Calculations on Li4Ca3Cr2N6 (space group C2/m) with r²SCAN yield a minimum chromium–nitrogen bond distance d_min of 1.79 Å, a minimum lithium–nitrogen bond distance d_min of 1.99 Å and a minimum calcium–nitrogen bond distance d_min of 2.42 Å. With r²SCAN, we obtain for LaTi2Fe9 (space group R-3m) a Fe–Fe nearest-neighbor distance of 2.39 Å, a minimum titanium–iron bond distance d_min of 2.80 Å and a minimum lanthanum–iron bond distance d_min of 2.88 Å. Calculations on LaPd6Si4 (space group P-6m2) with r²SCAN yield a minimum palladium–silicon bond distance d_min of 2.45 Å and a minimum lanthanum–palladium bond distance d_min of 3.16 Å. With r²SCAN+rVV10, we obtain for C31H32BrN3O3 (space group P1) a minimum carbon–hydrogen bond distance d_min of 1.08 Å, a minimum carbon–oxygen bond distance d_min of 1.23 Å, a minimum carbon–nitrogen bond distance d_min of 1.31 Å, a C–C nearest-neighbor distance of 1.36 Å and a minimum carbon–bromine bond distance d_min of 1.91 Å. Calculations on Y3NiTe (space group C2/m) with r²SCAN+rVV10 yield a Ni–Ni nearest-neighbor distance of 2.69 Å, a minimum yttrium–nickel bond distance d_min of 2.69 Å and a minimum yttrium–tellurium bond distance d_min of 3.15 Å. With r²SCAN+rVV10, we obtain for SrMnBi2 (space group I4/mmm) a minimum manganese–bismuth bond distance d_min of 2.85 Å, a Bi–Bi nearest-neighbor distance of 3.21 Å and a minimum strontium–bismuth bond distance d_min of 3.50 Å. With r²SCAN, we obtain for Sr2IrPt3As4 (space group P-4m2) a minimum platinum–arsenic bond distance d_min of 2.51 Å, a minimum iridium–arsenic bond distance d_min of 2.56 Å and a minimum strontium–arsenic bond distance d_min of 3.31 Å. With r²SCAN, we obtain for PdPt5Ag2 (space group I4/mmm) an Ag–Ag nearest-neighbor distance of 2.77 Å, a minimum palladium–platinum bond distance d_min of 2.77 Å and a Pt–Pt nearest-neighbor distance of 2.77 Å. Calculations on KNa2TlI4 (space group P2/m) with r²SCAN+rVV10 yield a minimum sodium–iodine bond distance d_min of 3.23 Å, a minimum potassium–iodine bond distance d_min of 3.47 Å and a minimum thallium–iodine bond distance d_min of 3.47 Å. With r²SCAN, we obtain for Hf2Pd3Hg (space group P4mm) a minimum hafnium–palladium bond distance d_min of 2.75 Å, a Pd–Pd nearest-neighbor distance of 2.83 Å and a minimum palladium–mercury bond distance d_min of 2.87 Å. Calculations on Tl2CuAsCl6 (space group Fm-3m) with r²SCAN yield a minimum copper–chlorine bond distance d_min of 2.46 Å, a minimum arsenic–chlorine bond distance d_min of 2.51 Å and a minimum thallium–chlorine bond distance d_min of 3.52 Å. Calculations on La5Ru2Pt (space group I4/mcm) with r²SCAN yield a minimum lanthanum–ruthenium bond distance d_min of 2.84 Å and a minimum lanthanum–platinum bond distance d_min of 3.30 Å. Calculations on MgMn4Si8O22 (space group P-1) with r²SCAN+U yield a minimum silicon–oxygen bond distance d_min of 1.57 Å, a minimum manganese–oxygen bond distance d_min of 1.88 Å and a minimum magnesium–oxygen bond distance d_min of 1.96 Å. Calculations on Ba3PbUS6 (space group R-3c) with r²SCAN+rVV10 yield a minimum uranium–sulfur bond distance d_min of 2.70 Å, a minimum lead–sulfur bond distance d_min of 3.01 Å and a minimum barium–sulfur bond distance d_min of 3.17 Å. With r²SCAN+rVV10, we obtain for Rb2NbI6 (space group C2/m) a minimum niobium–iodine bond distance d_min of 2.77 Å and a minimum rubidium–iodine bond distance d_min of 3.70 Å. Calculations on LiFeGaF6 (space group P42nm) with r²SCAN+U yield a minimum gallium–fluorine bond distance d_min of 1.88 Å, a minimum lithium–fluorine bond distance d_min of 2.00 Å and a minimum iron–fluorine bond distance d_min of 2.02 Å. With r²SCAN, we obtain for CaSn (space group Cmcm) a Sn–Sn nearest-neighbor distance of 2.93 Å and a minimum calcium–tin bond distance d_min of 3.25 Å. With r²SCAN, we obtain for CaNi6Ga6 (space group Immm) a minimum nickel–gallium bond distance d_min of 2.46 Å, a Ni–Ni nearest-neighbor distance of 2.48 Å and a minimum calcium–gallium bond distance d_min of 2.79 Å. Calculations on K2VCl4F2 (space group C2/m) with r²SCAN+U+rVV10 yield a minimum vanadium–fluorine bond distance d_min of 1.78 Å, a minimum vanadium–chlorine bond distance d_min of 2.35 Å and a minimum potassium–fluorine bond distance d_min of 2.90 Å. Calculations on Ca3LaPd8 (space group R3m) with r²SCAN yield a Pd–Pd nearest-neighbor distance of 2.72 Å, a minimum calcium–palladium bond distance d_min of 3.12 Å and a minimum lanthanum–palladium bond distance d_min of 3.19 Å. Calculations on MnFe2PtN (space group P4/mmm) with r²SCAN yield a minimum iron–nitrogen bond distance d_min of 1.92 Å, a minimum manganese–nitrogen bond distance d_min of 2.00 Å and a minimum manganese–platinum bond distance d_min of 2.72 Å. Calculations on Ti2CBi (space group P63/mmc) with r²SCAN yield a minimum titanium–carbon bond distance d_min of 2.16 Å and a minimum titanium–bismuth bond distance d_min of 3.03 Å. Calculations on Y(OH)Se (space group P21/m) with r²SCAN yield a minimum oxygen–hydrogen bond distance d_min of 0.97 Å, a minimum yttrium–oxygen bond distance d_min of 2.34 Å and a minimum hydrogen–selenium bond distance d_min of 2.80 Å. With r²SCAN, we obtain for Ba2Cu3InGe4 (space group P-4m2) a minimum copper–germanium bond distance d_min of 2.54 Å, a minimum indium–germanium bond distance d_min of 2.72 Å and a minimum barium–germanium bond distance d_min of 3.36 Å.